DFT results

Crystal & System & Functional & Remark & kB T² d ln k_des/dT for molecular desorption at 400 °C [eV] & log10 of the molecular desorption rate constant in s⁻¹ at 250 °C & log10 of the molecular desorption rate constant in s⁻¹ at 400 °C & log10 of the molecular desorption rate constant in s⁻¹ at 550 °C \\
\hline
amorphous SiO2 with 4.1 OH/nm² & MoCl5 adsorbed on a full inhibitor layer of HCOOH (bound by HCOOH + OH* → CHO2* + H2O; 4.1 per nm²), simulation cell cross-section 1.45 nm² & transition-state theory on HSE06-D3(BJ)//r²SCAN+rVV10 & not checked against measurements; one patch of a glass that a learned potential made; the slab has a lower form; with estimated vibrations & 0.90 & 8.9 & 10.8 & 12.0 \\